Computed values

crystal  symmetry  method  formation energy [eV per atom]
trigonal Ge3SbTe5  #156  r2SCAN+rVV10  -0.06
monoclinic V2Tm2O7  #4  r2SCAN+U  -3.26
tetragonal Th2N2Po  #139  r2SCAN meta-GGA  -1.98
monoclinic Zn4Cu2LaCa3Sr2Si6  #12  r2SCAN meta-GGA  -0.53
tetragonal CoMn2Si  #129  r2SCAN meta-GGA  -0.36
orthorhombic Sn6MoV8CsSb5  #65  r2SCAN+rVV10  -0.22
orthorhombic GaMg2AgSe4  #31  r2SCAN+rVV10  -0.98
tetragonal Bi3Pd  #139  DFT-LDA  -0.15
MoHg7P13  P-3  r2SCAN+rVV10  0.11
orthorhombic ScSBr  #59  r2SCAN+rVV10  -2.11
KZn6S6Cl  Pmn21  r2SCAN+rVV10  -1.11
rhombohedral W3V2O14  #166  r2SCAN+U+rVV10  -2.11